{"formula": "Fe2 O5 Sr2", "sg": "Pbcm, no. 57", "xc": "r²SCAN+U", "density of states effective mass for electrons [m_0]": 12, "effective DOS Nc (T = 300 K) [cm^-3]": 1.1e+21, "separation between the lowest conduction band and the next one of the same spin [eV]": 0.00, "exchange splitting between the conduction band minima of the two spin channels [eV]": 0.01, "effective mass of holes [m_0]": 0.74, "density-of-states mass md* for holes [m_0]": 1.8}
{"formula": "Cl6 Hg1 Np2", "sg": "C2/m, no. 12", "xc": "r²SCAN+rVV10", "density of states effective mass for electrons [m_0]": 22, "effective DOS Nc (T = 300 K) [cm^-3]": 2.6e+21, "separation between the lowest conduction band and the next one of the same spin [eV]": 0.07, "density-of-states mass md* for holes [m_0]": 28, "300 K effective density of valence-band states NV [cm^-3]": 3.7e+21, "energy offset ΔE to the next same-spin valence band [eV]": 0.00}
{"formula": "RbPdF5", "sg": "Imma", "xc": "r²SCAN", "density of states effective mass for electrons [m_0]": 5.1, "effective DOS Nc (T = 300 K) [cm^-3]": 2.9e+20, "energy difference between the first and second conduction bands [eV]": 1.90, "effective mass of holes [m_0]": 4.8, "density-of-states mass md* for holes [m_0]": 7.6, "300 K effective density of valence-band states NV [cm^-3]": 5.3e+20}
{"formula": "Co(NH3)6(SeCN)Cl2", "sg": "C2/m, no. 12", "xc": "r²SCAN+rVV10", "density of states effective mass for electrons [m_0]": 12, "effective DOS Nc (T = 300 K) [cm^-3]": 1e+21, "energy difference between the first and second conduction bands [eV]": 0.01, "effective mass of holes [m_0]": 4.1, "density-of-states mass md* for holes [m_0]": 4.3, "300 K effective density of valence-band states NV [cm^-3]": 2.2e+20}
{"formula": "Ba3 Mn2 O9 Pt1", "sg": "R-3m, no. 166", "xc": "r²SCAN+U", "density of states effective mass for electrons [m_0]": 8.1, "effective DOS Nc (T = 300 K) [cm^-3]": 5.7e+20, "separation between the lowest conduction band and the next one of the same spin [eV]": 0.19, "effective mass of holes [m_0]": 4.1, "density-of-states mass md* for holes [m_0]": 11, "300 K effective density of valence-band states NV [cm^-3]": 9.3e+20}
{"formula": "Ni1 O3 V1", "sg": "P-1, no. 2", "xc": "r²SCAN+U", "density of states effective mass for electrons [m_0]": 7.9, "effective DOS Nc (T = 300 K) [cm^-3]": 5.6e+20, "separation between the lowest conduction band and the next one of the same spin [eV]": 0.11, "effective mass of holes [m_0]": 9.5, "density-of-states mass md* for holes [m_0]": 11, "300 K effective density of valence-band states NV [cm^-3]": 9.7e+20}
{"formula": "CsKNbF6", "sg": "P-31c", "xc": "r²SCAN", "density of states effective mass for electrons [m_0]": 34, "effective DOS Nc (T = 300 K) [cm^-3]": 4.9e+21, "separation between the lowest conduction band and the next one of the same spin [eV]": 0.00, "exchange splitting between the conduction band minima of the two spin channels [eV]": 0.43, "density-of-states mass md* for holes [m_0]": 23, "300 K effective density of valence-band states NV [cm^-3]": 2.7e+21}
{"formula": "Bi2 O1 S2", "sg": "P4/nmm, no. 129", "xc": "r²SCAN+rVV10", "density of states effective mass for electrons [m_0]": 1.5, "effective DOS Nc (T = 300 K) [cm^-3]": 4.5e+19, "energy difference between the first and second conduction bands [eV]": 0.00, "effective mass of holes [m_0]": 0.21, "density-of-states mass md* for holes [m_0]": 1.2, "300 K effective density of valence-band states NV [cm^-3]": 3.2e+19}
{"formula": "C15H18Cl2S2", "sg": "C2/c, no. 15", "xc": "r²SCAN+rVV10", "density of states effective mass for electrons [m_0]": 5.8, "effective DOS Nc (T = 300 K) [cm^-3]": 3.5e+20, "energy difference between the first and second conduction bands [eV]": 0.00, "effective mass of holes [m_0]": 9.7, "density-of-states mass md* for holes [m_0]": 10, "300 K effective density of valence-band states NV [cm^-3]": 8.4e+20}
{"formula": "C16H12AgClN2O4S", "sg": "P-1, no. 2", "xc": "r²SCAN+rVV10", "density of states effective mass for electrons [m_0]": 4.1, "effective DOS Nc (T = 300 K) [cm^-3]": 2e+20, "energy difference between the first and second conduction bands [eV]": 0.21, "effective mass of holes [m_0]": 7.9, "density-of-states mass md* for holes [m_0]": 7.7, "300 K effective density of valence-band states NV [cm^-3]": 5.4e+20}
{"formula": "Co1 O6 Ru1 Sr3", "sg": "C2/c, no. 15", "xc": "r²SCAN+U", "density of states effective mass for electrons [m_0]": 7.2, "effective DOS Nc (T = 300 K) [cm^-3]": 4.8e+20, "separation between the lowest conduction band and the next one of the same spin [eV]": 0.02, "effective mass of holes [m_0]": 14, "density-of-states mass md* for holes [m_0]": 12, "300 K effective density of valence-band states NV [cm^-3]": 1e+21}
{"formula": "C22H14Br2F4N6O2Zn", "sg": "C2, no. 5", "xc": "r²SCAN+rVV10", "density of states effective mass for electrons [m_0]": 8.7, "effective DOS Nc (T = 300 K) [cm^-3]": 6.5e+20, "energy difference between the first and second conduction bands [eV]": 0.06, "effective mass of holes [m_0]": 13, "density-of-states mass md* for holes [m_0]": 12, "300 K effective density of valence-band states NV [cm^-3]": 1.1e+21}
{"formula": "C21H14F2OS", "sg": "P2_1, no. 4", "xc": "r²SCAN+rVV10", "density of states effective mass for electrons [m_0]": 3.0, "effective DOS Nc (T = 300 K) [cm^-3]": 1.3e+20, "energy difference between the first and second conduction bands [eV]": 0.06, "effective mass of holes [m_0]": 5.0, "density-of-states mass md* for holes [m_0]": 5.2, "300 K effective density of valence-band states NV [cm^-3]": 2.9e+20}
{"formula": "Bi2 Ni1 O6 Pd1", "sg": "P2_1/c, no. 14", "xc": "r²SCAN+U", "density of states effective mass for electrons [m_0]": 2.7, "effective DOS Nc (T = 300 K) [cm^-3]": 1.1e+20, "separation between the lowest conduction band and the next one of the same spin [eV]": 0.00, "effective mass of holes [m_0]": 2.8, "density-of-states mass md* for holes [m_0]": 5.1, "300 K effective density of valence-band states NV [cm^-3]": 2.9e+20}
{"formula": "Cl8 Cs3 K1 Zn2", "sg": "P-3m1, no. 164", "xc": "r²SCAN+rVV10", "density of states effective mass for electrons [m_0]": 0.42, "effective DOS Nc (T = 300 K) [cm^-3]": 6.9e+18, "energy difference between the first and second conduction bands [eV]": 1.10, "effective mass of holes [m_0]": 8.2, "density-of-states mass md* for holes [m_0]": 8.9, "300 K effective density of valence-band states NV [cm^-3]": 6.7e+20}
{"formula": "Cl6 Na1 Tl2 U1", "sg": "C2/m, no. 12", "xc": "r²SCAN+U", "density of states effective mass for electrons [m_0]": 0.49, "effective DOS Nc (T = 300 K) [cm^-3]": 8.7e+18, "separation between the lowest conduction band and the next one of the same spin [eV]": 0.87, "exchange splitting between the conduction band minima of the two spin channels [eV]": 0.03, "density-of-states mass md* for holes [m_0]": 20, "300 K effective density of valence-band states NV [cm^-3]": 2.3e+21}